Within LAK on r2SCAN geometries, an O atom (bonded to 1 In and 3 Zn at 1.90 to 2.22 Å) in a-In-Zn-O (cation ratio In:Zn = 1:5) (quenched structure 1, no defects) (remark: such values missed their lab check; a learned potential made the glass; the sign means little, as η is near 1) is found to have a C_Q (e²qQ/h) of ¹⁷O of 2.80 MHz.